Crystal; Symmetry; Method; Result
Gd2CCl; R-3m; r²SCAN; "ε″ (interband, 0.5 eV) 11; ε″ (interband, 0.75 eV) 17; ε″ (interband, 1 eV) 12; ε″ (interband, 1.25 eV) 4.4; ε″ (interband, 1.5 eV) 2.2; ε″ (interband, 2 eV) 3.5"
Na6MoBr12; R-3, no. 148; r²SCAN+rVV10; splitting of the top two valence bands 0.01 eV